DFT results

crystal & case & functional & remark & lattice parameter a [Å] & doped-site bond distance d_avg, averaged over the 6 nearest neighbours [Å] \\
\hline
skutterudite EuFe₄Sb₁₂ & Cr_Fe, 1 in 8 & DFT-PBEsol & not the ground state & 9.095 & 2.618 \\